Calculated properties

We ran r2SCAN+rVV10 on the (010) surface of BaAl2Te4 (P2/m) and found that its surface energy γ is 0.47 J m⁻².

When Ga2GeTe (I-42d) is calculated with HSE, the theoretical bandgap energy is 1.13 eV.

When O5PbSi2 (P2_1/c) is calculated with r²SCAN, the density is 4.51 g/cm3 and the E_coh is 5.88 eV per atom.

We ran r²SCAN on Al5GaS12Zn4 (P1) and found that its self-trapping energy for holes is 0.97 eV and its hole polaron level above the VBM is 2.16 eV.